Simulation summary

At the HSE06 on r2SCAN geometries level, a Zn atom (neighbours O at 1.93, 1.95, 1.95 and 2.29 Å; H at 1.75 Å; nearest metal Ga at 2.88 Å; 1.75 Å from the defect) at interstitial H (charge 0; as H on metal; nearest metals Zn at 1.8 Å, Ga at 2.2 Å, In at 2.5 Å, Ga at 3.2 Å and Ga at 3.4 Å) in amorphous In-Ga-Zn oxide (In:Ga:Zn = 2:3:1) (remark: a learned potential made the glass; the structure isn't a minimum in HSE06; the isotropic part lacks core polarization; this form is never the stable one in HSE06) shows a ⁶⁷Zn Fermi contact coupling constant of -35.2 MHz, a principal ⁶⁷Zn hyperfine coupling constant of smallest magnitude of -23.3 MHz, a principal ⁶⁷Zn hyperfine coupling constant of intermediate magnitude of -38.1 MHz and a ⁶⁷Zn hyperfine principal value (largest in magnitude) of -44.1 MHz.

According to HSE, interstitial hydrogen in amorphous indium gallium zinc oxide (In:Ga:Zn = 4:2:3) (168-atom cell, configuration 6) (remark: a learned potential made the glass; the activation energy is too high, to judge by measurements) has a long-range migration enthalpy E_m from the ground-state site, q = +1 of 1.17 eV.